A neutral Fe antisite on the Ge site (site 2 of 3) in Fe$_{11}$Ge$_5$ (Pm$\bar{3}$m, no. 221) (32 atoms per supercell) was studied in r2SCAN, where its DOS within ~0.4 eV of E$_F$ equals 0.804 states/eV per atom, its degree of spin polarisation around E$_F$ equals -52.63 %, its total spin magnetic moment of the cell equals 55.79 μ_B and its maximum spin magnetic moment on a single atom equals 3.040 μ_B.
Within rMS-RPBEl, NbS$_2$Se$_2$Ti (C2/m, no. 12) is found to have a DOS within ~0.4 eV of E$_F$ of 0.438 states/eV per atom.
Within HSEsol, a neutral vacancy on the As sublattice (site 1 of 3) in AgAs$_4$Cu$_3$La$_2$ (P$\bar{4}$m2, no. 115) (30 atoms per supercell) is found to have a DOS within ~0.4 eV of E$_F$ of 0.158 states/eV per atom.
Ga4N2PSb (Amm2) was studied in LDA, where its DOS within ~0.4 eV of E$_F$ equals 0.155 states/eV per atom.
A neutral vacancy on the Ti sublattice in Al$_2$Ti (I4$_1$/amd, no. 141) (24 atoms per supercell) was studied in TPSS, where its DOS within ~0.4 eV of E$_F$ equals 0.463 states/eV per atom.
A substitutional Nb impurity at the Ta site (next to 1 S and 5 Se) in SSe$_3$TaW (Cm, no. 8) (1 out of 4) was studied in rVV10, where its DOS within ~0.4 eV of E$_F$ equals 0.388 states/eV per atom.
A neutral vacancy on the Ni sublattice (next to 4 Mn, 2 Ni and 6 Pd) in CoMn$_2$Ni$_3$Pd$_2$ (Pmm2, no. 25) (32 atoms per supercell) was studied in PBEsol, where its DOS within ~0.4 eV of E$_F$ equals 1.218 states/eV per atom, its degree of spin polarisation around E$_F$ equals 3.41 %, its total spin magnetic moment of the cell equals 39.74 μ_B and its maximum spin magnetic moment on a single atom equals 3.439 μ_B.
Al$_2$CaCu$_2$ (I4/mmm, no. 139) was studied in LDA, where its DOS within ~0.4 eV of E$_F$ equals 0.488 states/eV per atom.